Simulation summary

Compound  Case  Theory  Remark  Result
an adlayer of PhEt on Mo(110)  1.12 nm² cell, PhEt: ethylbenzene  optB88-vdW//rev-vdW-DF2  not checked against measurements; a forced packing, past saturation  average adsorption energy per adsorbate at a coverage of 3.6 nm⁻² (negative if bound) -0.96 eV
NO adsorbed on Ru(10-15)  slab area 1.35 × 10⁻¹⁴ cm² per cell  rev-vdW-DF2  -  average adsorption energy per adsorbate at a coverage of 11.8 nm⁻² (negative if bound) -2.66 eV; average adsorption energy per adsorbate at a coverage of 13.3 nm⁻² (negative if bound) -2.50 eV; average adsorption energy per adsorbate at a coverage of 14.8 nm⁻² (negative if bound) -2.36 eV; average adsorption energy per adsorbate at a coverage of 17.7 nm⁻² (negative if bound) -1.95 eV